We ran DFT (r2SCAN) on Ge5Te6(001) surface (C2/c, #15) and found that its surface formation energy is 0.12 J/m². When the (10-11) surface of Fe6ZnInN2 (R-3m) is calculated with DFT (r2SCAN), the surface formation energy is 1.41 J/m². When La3CSb (P63/mmc) is calculated with DFT (r2SCAN), the V/N is 27.6 Å³ per atom. We ran Boltzmann transport at a constant relaxation time (r2SCAN's bands fitted to HSE06's, with spin-orbit coupling) on RhSbTe (P213, #198) (temperature: 600, bands: hse06, doping: 19) and found that its Seebeck coefficient at 600 K and an electron concentration of 10¹⁹ cm⁻³ in the constant relaxation time approximation is -486 uV/K, its conductivity effective mass m*c for 10¹⁹ cm⁻³ n-type doping at 600 K is 1.07 m0, its Fermi surface complexity factor at an electron concentration of 10¹⁹ cm⁻³ and 600 K is 3.0, its power factor S²σ at optimal electron doping at 600 K for a relaxation time of 10 fs is 40.1 μW/(cm K²), its peak thermoelectric power factor (PF) for electrons along the most favorable axis at 600 K with a constant relaxation time of 10 fs is 40.1 μW/(cm K²) and its n-type PF_best/PF_worst at 600 K and the optimal doping for the best axis is 1.0. When NiTeO4 (P21/c, #14) is calculated with Boltzmann equation in r2SCAN+U, the relative contribution of phonon coherences to the lattice thermal conductivity at 300 K (BTE, r2SCAN+U) is 1.13 % and the mean fractional linewidth ⟨Γ/ω⟩ at T = 300 K from the r2SCAN+U phonon Boltzmann equation is 0.91 %. When Ge2SiS6 (C2/c, #15) is calculated with r2SCAN+rVV10, the calculated E_gap is 2.13 eV. We ran Boltzmann transport at a constant relaxation time (r2SCAN's bands fitted to HSE06's, with spin-orbit coupling) on AgZn2InSe4 (I-42m, #121) (temperature: 900, bands: hse06, doping: 19) and found that its CRTA Seebeck coefficient α at nh = 10¹⁹ cm⁻³ and T = 900 K is 496 uV/K, its conductivity effective mass m*c for 10¹⁹ cm⁻³ p-type doping at 900 K is 0.94 m0, its Fermi surface complexity factor at a hole concentration of 10¹⁹ cm⁻³ and 900 K is 2.2, its maximum p-type power factor at 900 K (τ = 10 fs) is 56.1 μW/(cm K²), its doping-optimized p-type power factor along the most favorable axis at 900 K for a 10 fs scattering time is 58.9 μW/(cm K²) and its peak σS² along the most favourable axis relative to σS² along the least favourable axis at equal p-type doping (900 K) is 1.2. When W2OsB2 (Pnnm, #58) (compare: mixture) is calculated with RPBE, the RPBE equilibrium volume is 11.47 Å³ per atom and the ΔEf (RPBE) is -0.259 eV per atom. When SmBS3 (Pna21, #33) is calculated with DFT (r2SCAN), the calculated density is 4.29 g cm⁻³ and the formation energy with respect to competing phases is -11 meV per atom. We ran DFT (r2SCAN) on FeCr2Se4 (C2/m, #12) and found that its V/N is 19.4 Å³ per atom. We ran isotropic Eliashberg theory in r2SCAN on NbMoGaC (P63mc, #186) (spin-orbit: if heavy) and found that its isotropic Eliashberg Tc is 8.1 K. We ran DFT (r2SCAN) on Cd4OF6 (P42/nmc, #137) and found that its ΔEf is -2.27 eV per atom.